We ran TASK on H interstitial near the amorphous Al2O3/amorphous Si3N4 interface (0.5 Å into the amorphous Al2O3 from interface 2, bonded to 1 O at charge +1, bonded to 2 Al at charge -1) (remark: one site in one model; a metastable level in HSE06; the H stays a proton, with its electrons on the stack's own atoms; its depth differs with its charge; the same calculation in HSE06 missed its lab check) and found that its transition level above valence band of amorphous Si3N4 (+1/0) is 1.96 eV and its transition level above valence band of amorphous Si3N4 (0/-1) is 0.34 eV.
When an N vacancy near the interface of SiO2 on Si3N4 (model 2) (2.2 Å into the amorphous Si3N4 from interface 2, at a site bonded to 3 Si) is calculated with r2SCAN (remark: one site in one model; one charge is only metastable; the glass itself may hold the carrier; not converged with the cell's size; the same calculation in HSE06 missed its lab check), the transition level above valence band of amorphous Si3N4 (+2/+1) is -0.17 eV.
When H interstitial near the Si3N4–Si(111) interface (2.4 Å into the Si from interface 1, bonded to 1 Si at charge +1, bonded to 1 Si at charge -1) is calculated with HSE06 (remark: one site in one model; one charge is only metastable; this method missed its lab check), the transition level above valence band of amorphous Si3N4 (+1/-1) is 2.77 eV and the transition level below conduction band of amorphous Si3N4 (+1/-1) is 1.68 eV.